First-principles data

* OH-covered amorphous InGaZnO4 (6.9 nm⁻²), etch step HF(g) → F (on 1 In) + H (on 1 O) (HF splitting its H-F bond, starting over Zn and O), 1.16 nm² slab cell: r²SCAN+rVV10 (remark: one patch of a glass that a learned potential made; the surface is metastable, as it has a lower form) Bader charge on the reacting Zn atom in the transition state 1.31 e, Bader charge on the reacting O atom in the transition state -1.32 e, Bader charge on the reacting F atom in the transition state -0.79 e, Bader charge on the reacting H atom in the transition state 0.70 e
* zinc-blende GeSi in F-43m, modeled as an ordered crystal, T = 300 K, within the RTA: r²SCAN + Boltzmann transport (3- and 4-phonon and isotope scattering) (remark: the real, disordered material conducts heat much less well) frequency up to which the spectral thermal conductivity integrates to 10% of κ_lat 0.75 THz, frequency up to which the spectral thermal conductivity integrates to 50% of κ_lat 2.1 THz, frequency up to which the spectral thermal conductivity integrates to 90% of κ_lat 4.0 THz
* amorphous InGaZnO_x (In/Ga/Zn molar ratio 3/1/2), Zn atom (bonded to 4 O; 3.41 Å from the defect) at an O vacancy holding one H (charge +1; as H on metal; the missing O was bonded to 2 In and 2 Zn; nearest metals Zn at 1.9 Å, In at 2.1 Å, In at 2.9 Å, Zn at 3.1 Å and Ga at 3.1 Å): r2SCAN meta-GGA (remark: such values missed their lab check; a learned potential made the glass) C_Q (e²qQ/h) of ⁶⁷Zn 16.6 MHz, EFG asymmetry parameter η 0.58
* zinc-blende CdS in F-43m, Cl on S's site: r²SCAN with HSE06 band edges + a hydrogenic model with r²SCAN's band mass (remark: this method missed its lab check) (+/0) thermodynamic transition level above the valence band edge 2.08 eV, (+/0) thermodynamic transition level below the conduction band edge 0.03 eV; vs observed: CdS (P63mc): defect level below the conduction band = 32.7 meV, or 0.0327 eV (for Cl, donor, S site)
* TiN(100) (clean surface), inhibitor layer of trichloro(propyl)silane (bound by Si(nPr)Cl3 → SiC3H7Cl2* + Cl*), in-plane cell area 1.78 nm²: rev-vdW-DF2//r²SCAN+rVV10 (remark: r2SCAN+rVV10 missed its lab check on layers' densities and losses; its electronic state is in doubt) saturation packing density, limited by available sites or by a loss of over 0.6 eV in energy gain relative to the first molecule 1.7 molecules per nm²
* beta-Si3N4, substitutional germanium on the silicon site paired with a nitrogen vacancy (GeSi–VN), at the N site with 3 Si neighbors (average distance 1.74 Å), spin moment 0 μB in the +1 charge state and 1 μB in the 0 charge state, with the 0 charge state in a metastable structure: HSE06 hybrid DFT (+/0) thermodynamic transition level above the valence band edge 3.45 eV, (+/0) thermodynamic transition level below the conduction band edge 2.31 eV
* gas-phase oxidative addition WCp2 + CH4 → WH(CH3)Cp2: ωB97M-V//ωB97X-D3(BJ) (remark: this method missed its lab check on transition metals' reaction enthalpies; strong spin-orbit coupling is left out) enthalpy change of the reaction at 298 K -72.7 kJ mol⁻¹, Gibbs free energy of reaction at 100 °C and 1 bar -10.2 kJ mol⁻¹, Gibbs free energy of reaction at 200 °C and 1 bar 6.0 kJ mol⁻¹, Gibbs free energy of reaction at 300 °C and 1 bar 22.0 kJ mol⁻¹, Gibbs free energy of reaction at 400 °C and 1 bar 37.7 kJ mol⁻¹
* initially clean amorphous HfO2 after adsorption of 15.1 HF/nm², 1.20 nm² slab cell: r²SCAN+rVV10 (remark: a rebuilt layer, which a real surface needn't reach; one patch of a glass that a learned potential made) average Bader charge before modification on lifted surface O bonded to 2 added H -1.33 e, post-modification mean Bader charge, lifted surface O bonded to 2 added H -1.23 e, average pre-modification O–Hf bond distance over the unbroken backbonds of lifted surface O coordinated to 2 added H 2.258 angstrom, ⟨d(O–Hf)⟩ after modification (unbroken back bonds, lifted surface O bound to 2 added H) 2.182 angstrom
* CHC(O)CCO(a) → CHC(C)O(a) + CO(a) on the iridium (211) surface: r²SCAN+rVV10//rev-vdW-DF2 (remark: not checked against measurements) ΔrE for separately adsorbed species -1.87 eV
* 2-atom Ti cluster on bare Ta-terminated θ-TaN(0001), most favorable adsorption geometry found, cluster unreacted with the surface: DFT (PBEsol) (remark: the same calculation in r2SCAN+rVV10 missed its lab check) −E_form per atom of the adsorbed cluster, relative to isolated adatoms (positive = stable) 0.08 eV, energy required to detach a single atom from the cluster onto the bare surface as an isolated adatom 0.16 eV, energy per atom relative to the bulk metal 0.07 eV, average binding energy per atom of the supported cluster, free-atom reference (positive = bound) 5.75 eV
* Cd_In in free-standing monolayer InSe: HSE06 hybrid DFT (remark: such sites, shapes and spins missed their lab check) net spin polarization N_↑ − N_↓ in the +1 charge state 0.0 μB, nearest-neighbor distance of the Cd atom (to Se) in the +1 charge state 2.56 angstrom, q_Bader(Cd), charge state +1 0.76 e, net spin polarization N_↑ − N_↓ in the 0 charge state 1 μB, nearest-neighbor distance of the Cd atom (to Se) in the 0 charge state 2.62 angstrom, q_Bader(Cd), charge state 0 0.61 e
* F-transfer step from adsorbed CF3C(O)CC(O)CF2O to the Cu(111) surface, CF3C(O)CC(O)CF2O* → CF3C(O)CC(O)CFO* + F*: optB88-vdW//rev-vdW-DF2 (remark: not checked against measurements) ΔrE for separately adsorbed species -0.45 eV
* HF-mediated Si–N bond scission in aqueous solution at a Si(NH2)-NH vertex of the Si4(NH)6 cage (silicon nitride cluster model, H on the other vertices), 3 additional explicit water molecules, 1 M etchant, direct pathway without adduct formation: r²SCAN-D4/SMD//B3LYP-D4 (remark: this method missed its lab check; the change with temperature is unreliable; ωB97M-V's Si-N barriers are far below those from measured etch rates) log10 of the Eyring rate constant per bond (s⁻¹) at 80 °C and 1 M etchant 10.4
* epitaxial Ni film lattice-matched in plane to the bare MgO(100) substrate, θ = 2 ML: r²SCAN+rVV10 work function 4.56 eV, nearest-neighbour distance between first-layer atoms and substrate O atoms 2.03 angstrom, Bader charge q per atom, first atomic layer 0.03 e, abs(ms) per atom in the topmost layer, Hirshfeld partitioning 0.73 μB, surface-layer d-band centre with respect to the Fermi level -1.45 eV
* layered hexagonal (held flat) Al0.75Sc0.25N with Ga on 16.7% of the cation sites, stress-free, one quasi-random Al28Sc12Ga8N48 cell: r2SCAN meta-GGA (remark: not checked against measurements) ΔE vs. wurtzite (B4) 176.9 meV per formula unit
* cubic TaC in Fm-3m, random substitution of carbon by oxygen, defect-to-lattice-site ratio 5.8:100, corresponding to 12% of the carbon positions: DFT (PBEsol) root mean square deviation (RMSD) of atomic positions from the lattice sites 0.09 angstrom, largest principal strain against the perfect crystal at equal volume (in any cell, uncertain by up to 2 points) 0.2 %